Calculated properties

At the rev-vdW-DF2 level, the RuF3 adsorbate on the Al/Ru-terminated RuAl(110) facet shows a ΔZPE of adsorption of 0.06 eV, an adsorbate net charge from Bader charge analysis of -1.35 e, a work function change upon adsorption at one adsorbate per 1.01 nm² of 1.02 eV and a highest harmonic vibrational frequency of the adsorbate of 603 cm⁻¹.
According to rev-vdW-DF2, ZrBr4 adsorbed on Al-terminated D023-ZrAl3(110) has a ΔZPE of adsorption of 0.01 eV, an adsorbate net charge from Bader charge analysis of -1.35 e, a work function change upon adsorption at one adsorbate per 1.47 nm² of 0.15 eV and a highest harmonic vibrational frequency of the adsorbate of 217 cm⁻¹.
According to rev-vdW-DF2, SiH2F2/HfSi(210) (Si termination, lattice parameters b < c < a) (remark: some starts fell apart, so it may be short-lived) has a ΔZPE of adsorption of 0.01 eV, an adsorbate net charge from Bader charge analysis of -0.72 e, a work function change upon adsorption at one adsorbate per 1.07 nm² of 0.68 eV and a highest harmonic vibrational frequency of the adsorbate of 1546 cm⁻¹.
According to rev-vdW-DF2, AlH2(Me-amd) adsorbed on Al/Cu-terminated θ-CuAl2(101) (Me-amd: N,N'-dimethylacetamidinate) has a ΔZPE of adsorption of 0.07 eV, an adsorbate net charge from Bader charge analysis of -0.43 e, a work function change upon adsorption at one adsorbate per 1.41 nm² of -0.70 eV and a highest harmonic vibrational frequency of the adsorbate of 3070 cm⁻¹.
At the rev-vdW-DF2 level, SiCl3N(C(CH3)(NCH3))(CH3) adsorbed on Co/Si-terminated CoSi2(110) (remark: a lower, chelated state may have been missed) shows a ΔZPE of adsorption of 0.04 eV, an adsorbate net charge from Bader charge analysis of 0.01 e, a work function change upon adsorption at one adsorbate per 1.62 nm² of -0.82 eV and a highest harmonic vibrational frequency of the adsorbate of 3033 cm⁻¹.
According to rev-vdW-DF2, AlF2I adspecies on the Al termination of NiAl(100) has a ΔZPE of adsorption of 0.01 eV, an adsorbate net charge from Bader charge analysis of -1.34 e, a work function change upon adsorption at one adsorbate per 1.0 nm² of 0.60 eV and a highest harmonic vibrational frequency of the adsorbate of 804 cm⁻¹.
According to rev-vdW-DF2, Zn(C2H5)F(ads) on Pt(111) has a ΔZPE of adsorption of -0.02 eV, an adsorbate net charge from Bader charge analysis of 0.01 e, a work function change upon adsorption at one adsorbate per 1.29 nm² of -0.27 eV and a highest harmonic vibrational frequency of the adsorbate of 3006 cm⁻¹.
At the rev-vdW-DF2 level, IrO2(ads) on Ir(100) shows a ΔZPE of adsorption of 0.04 eV, an adsorbate net charge from Bader charge analysis of -0.76 e, a work function change upon adsorption at one adsorbate per 1.19 nm² of 0.05 eV and a highest harmonic vibrational frequency of the adsorbate of 668 cm⁻¹.
According to rev-vdW-DF2, CH3N(CH3)CH2C(CH3)O adspecies on the Al termination of Ni2Al3(10-11) has a ΔZPE of adsorption of 0.07 eV, an adsorbate net charge from Bader charge analysis of -1.64 e, a work function change upon adsorption at one adsorbate per 1.21 nm² of -0.42 eV and a highest harmonic vibrational frequency of the adsorbate of 3038 cm⁻¹.